{"formula": "ZnBeTe2", "sg": "Pna2_1, #33", "xc": "r2SCAN+rVV10", "magnetic moment [μ_B/atom]": 0.0}
{"formula": "ordered In0.25Ga0.75Sb", "sg": "P-43m, #215", "xc": "r2SCAN+rVV10", "magnetic moment [μ_B/atom]": 0.0}
{"formula": "NiSe4", "sg": "C2/c, #15", "xc": "r2SCAN+rVV10", "remark": "the magnetic order is undecided", "magnetic moment [μ_B/atom]": 0.0}
{"formula": "Ge5OSe4", "sg": "P6_3/mmc, #194", "xc": "r2SCAN+rVV10", "magnetic moment [μ_B/atom]": 0.0}
{"formula": "PdTiO2", "sg": "Pm, #6", "xc": "r2SCAN+U", "remark": "the magnetic order is undecided", "magnetic moment [μ_B/atom]": 0.1}
{"formula": "AgCuPdO2", "sg": "I4/mmm, #139", "xc": "r2SCAN", "magnetic moment [μ_B/atom]": 0.0}
{"formula": "NbVSe8", "sg": "P422, #89", "xc": "r2SCAN", "magnetic moment [μ_B/atom]": 0.0}
{"formula": "Li2BiIO5", "sg": "P4mm", "xc": "r2SCAN", "magnetic moment [μ_B/atom]": 0.0}
{"formula": "Mn7Fe16O32", "sg": "P-1, #2", "xc": "r2SCAN+U", "magnetic moment [μ_B/atom]": 0.8}
{"formula": "Mg3Au2Al5", "sg": "P2_1/m, #11", "xc": "r2SCAN", "magnetic moment [μ_B/atom]": 0.0}
{"formula": "Y2TiO3(O2)2", "sg": "Cmc21", "xc": "r2SCAN+rVV10", "magnetic moment [μ_B/atom]": 0.0}
{"formula": "Hg2PoS", "sg": "F-43m, #216", "xc": "r2SCAN+rVV10", "magnetic moment [μ_B/atom]": 0.0}
{"formula": "Th2Se3", "sg": "Pnma, #62", "xc": "r2SCAN", "remark": "the magnetic order is undecided", "magnetic moment [μ_B/atom]": 0.1}
{"formula": "ScMgNi5", "sg": "P1", "xc": "r2SCAN", "remark": "the magnetic order is undecided", "magnetic moment [μ_B/atom]": 0.1}
{"formula": "CdAlSiAs3", "sg": "I-42d", "xc": "HSE06", "magnetic moment [μ_B/atom]": 0.0}
{"formula": "Zr3NbNi2", "sg": "Fd-3m, #227", "xc": "r2SCAN", "magnetic moment [μ_B/atom]": 0.0}
{"formula": "CaNiN2", "sg": "P4/mmm, #123", "xc": "r2SCAN", "magnetic moment [μ_B/atom]": 0.0}
{"formula": "Fe5GeSi4", "sg": "P212121", "xc": "r2SCAN", "remark": "the magnetic order is undecided", "magnetic moment [μ_B/atom]": 0.0}
{"formula": "GeC", "sg": "P21/m", "xc": "r2SCAN+rVV10", "magnetic moment [μ_B/atom]": 0.0}
{"formula": "Mg3Fe9O16", "sg": "P2", "xc": "r2SCAN+U", "magnetic moment [μ_B/atom]": 0.1}
{"formula": "Fe6H", "sg": "C2/m", "xc": "r2SCAN", "magnetic moment [μ_B/atom]": 2.3}
{"formula": "Na6Ag6ClF23", "sg": "Cm, #8", "xc": "r2SCAN", "magnetic moment [μ_B/atom]": 0.0}
{"formula": "Mn4NiIr2Ga", "sg": "I-4m2, #119", "xc": "r2SCAN", "magnetic moment [μ_B/atom]": 0.1}
{"formula": "Sr4CoN3", "sg": "P2_1/c, #14", "xc": "r2SCAN", "magnetic moment [μ_B/atom]": 0.0}